First-principles data

crystal & symmetry & case & method & remark & result \\
\hline
VMoN2 & P4/mmm & at 6 GPa & LDA & doubtful & average Fermi velocity 4.064 10⁵ m/s; maximum local spin moment 0.000 μ_B \\
CuScPCl & R3m & - & LDA & - & average Fermi velocity 1.989 10⁵ m/s; maximum local spin moment 0.000 μ_B \\
L10 NiCu & - & - & PBEsol & - & average Fermi velocity 2.929 10⁵ m/s \\
AuCu3-type ScIn3 & Pm-3m & - & PBE & doubtful & average Fermi velocity 5.727 10⁵ m/s \\
Ge2SiC & P-6m2 & - & rev-vdW-DF2 & - & average Fermi velocity 3.901 10⁵ m/s \\
Eu2PtAu & Fm-3m & -1.2% biaxial strain in the (001) plane & PBEsol & - & average Fermi velocity 2.206 10⁵ m/s; maximum local spin moment 6.513 μ_B; ΔE vs. the undeformed cell 1.879 meV atom⁻¹; mean in-plane stress σ∥ (positive = tensile) -1.127 GPa \\
AuAg & P-6m2 & - & PBE & doubtful & average Fermi velocity 12.59 10⁵ m/s; total energy with respect to the CuPt structure type 3.20 meV atom⁻¹ \\
TiCo2Mn & Fm-3m & - & PBEsol & - & average Fermi velocity 2.892 10⁵ m/s; maximum local spin moment 2.833 μ_B \\
hcp Cd & P63/mmc & -4.5% biaxial strain in the (10-10) plane, other dimensions held & PBEsol & doubtful & average Fermi velocity 13.44 10⁵ m/s; ΔE vs. the undeformed cell 48.37 meV atom⁻¹ \\
hexagonal NiTe & - & -1.5% biaxial strain in the (0001) plane, other dimensions held & PW91 & doubtful & average Fermi velocity 4.868 10⁵ m/s \\
B2 AlIr & Pm-3m & - & PBE & - & average Fermi velocity 4.389 10⁵ m/s \\
Lu & P6_3/mmc & at 2 GPa & PBE & doubtful & average Fermi velocity 3.117 10⁵ m/s \\
NiAl2 & P-3m1 & +1% biaxial strain in the (0001) plane & AM05 & doubtful & average Fermi velocity 5.776 10⁵ m/s \\
Se & Pm-3m & +2.4% biaxial strain in the (001) plane & r2SCAN+D3(BJ) & doubtful & average Fermi velocity 15.64 10⁵ m/s; ΔE vs. the undeformed cell 12.42 meV atom⁻¹ \\
HfN & P6_3/mmc & +1% biaxial strain in the (0001) plane & r2SCAN & doubtful & average Fermi velocity 5.042 10⁵ m/s \\
BiI & Pm-3m & - & LDA & - & average Fermi velocity 8.464 10⁵ m/s; relative energy vs. the C2/m polymorph 443.4 meV atom⁻¹ \\